First-principles data

monoclinic Hf3SnSe6Te2 (space group Cm), sheet, 1 layer thick / HSE06+D3(BJ) (remark: doubtful) / vacuum work function: 5.58 eV
monoclinic Zr2AlSi2 (space group C2/c), (0 1 0) surface, 5.2 Å slab / HSE06 (remark: doubtful: the k-mesh, or the interpolation on it, may be too coarse) / vacuum work function: 3.87 eV
orthorhombic Ti5As2S (space group Pbam), (0 1 0) surface, 15.1 Å slab / PBEsol / vacuum work function: 3.66 eV
Hf6Zr2N (space group Fm-3m), (111) surface, 20.6 Å film / PBEsol / vacuum work function: 4.51 eV
orthorhombic Mn2Rh3Ge (space group Cmmm), (0 1 0) surface, 6.4 Å slab / PBEsol / vacuum work function: 4.75 eV
TiNbMo5 (space group Fmm2), (100) surface, 7.9 Å film / HSE06 / vacuum work function: 3.72 eV
orthorhombic V3C (space group Pmmn), (1 0 0) surface, 4.1 Å slab / r2SCAN / vacuum work function: 4.42 eV
orthorhombic OsOCl2 (space group Immm), sheet, 1 layer thick / r2SCAN (remark: doubtful) / vacuum work function: 5.15 eV